Simulation summary

Compound	Case	Method	Remark	Shortest interfacial C–Ru bond, adsorbate C to surface Ru [Å]	Shortest interfacial N–Ru bond, adsorbate N to surface Ru [Å]	Longest C-N bond length in the adsorbate [Å]	Carbon–carbon bond length in the adsorbate [Å]	d_C–H of the adsorbed species [Å]
CNC(CH2)NC adsorbed on Ru(0001) precovered with 7.9 CH per nm²	1.02 nm² cell	rev-vdW-DF2	the layer rearranges into a lower form than its reference; the layer has a lower arrangement that the search missed	2.00	2.19	1.40	1.45	1.09